DFT results

isolated slab with 8 metal-atom layers built from bulk P21/c HfO<sub>2</sub> in the (011) orientation, with 1 adsorbed HCl per face in a 37 Å² surface unit cell / PBEsol on r2SCAN+rVV10 geometries (remark: not checked against measurements; sensitive to the arrangement of H) / magnitude of the difference between its faces' vacuum levels 0.00 eV
isolated slab with 6 metal-atom layers built from bulk P21/c ZrO<sub>2</sub> in the (100) orientation, with 3 adsorbed H<sub>2</sub>O per face in a 28 Å² surface unit cell / r2SCAN on r2SCAN+rVV10 geometries (remark: not checked against measurements; some molecules are loosely bound and turn easily; sensitive to the arrangement of H) / magnitude of the difference between its faces' vacuum levels 0.02 eV
substrate-free Hf<sub>0.5</sub>Zr<sub>0.5</sub>O<sub>2</sub> film 4 cation layers thick, cut parallel to the (001) plane of the tetragonal P42/nmc crystal, indexing cell: 3.6 × 3.6 × 5.2 Å, cation order: alternating Hf/Zr planes, H<sub>2</sub>O coverage: 2 per 26 Å² cell on each face / LDA on r2SCAN+rVV10 geometries (remark: not checked against measurements; it may have no barrier to the lower form; sensitive to the arrangement of H; only metastable) / magnitude of the difference between its faces' vacuum levels 0.53 eV